Computed values

Task: estimate the r²SCAN-D4//ωB97X-D3(BJ) result for gaseous SeS2 (name: selenium disulfide) (remark: this method's mean absolute error is over its lab check's limit).
Answer: vertical IE 9.43 eV and electron affinity E(optimized neutral) − E(optimized anion) 2.58 eV

Q: What does LDA give for GaN:Dy (25 cat%), layered hexagonal structure with the layers fixed flat (cell and ions relaxed to zero stress, single Ga36Dy12N48 SQS cell) (remark: not checked against measurements)?
A: The energy referenced to the wurtzite polymorph is 304.1 meV per formula unit.

Q: What does transition-state theory on rev-vdW-DF2//r²SCAN+rVV10 give for the etch step (*Si)SiF3 + *Si-F → *Si + *Si + SiF4(g) (SiF4 leaving, with a neighbour's F; once the site has reacted with 2 F2) on dimer-reconstructed Si(100)-(2×1) surface with each dimer atom capped by one F (cell area 1.18 nm²) (remark: r2SCAN+rVV10 missed its lab check on barriers)?
A: The log10 of the barrier-crossing rate constant in s⁻¹ at 25 °C is -8.8, the log10 of the barrier-crossing rate constant in s⁻¹ at 250 °C is 0.8 and the log10 of the barrier-crossing rate constant in s⁻¹ at 600 °C is 5.9.

Q: What does r²SCAN+rVV10 with PBEsol's Born charges and ε∞ give for BaTiO3 perovskite ((001) film at +3% biaxial strain, space group Amm2, pseudocubic axes a ≤ b, single domain at 0 K and fixed strain) (remark: this method missed its lab check; the cell is polar, so this may be a frozen ferroelectric's response)?
A: The smallest principal value of the zero-frequency dielectric tensor is 17.9, the middle eigenvalue of the static dielectric tensor is 29.8 and the largest principal zero-frequency dielectric constant is 73.8.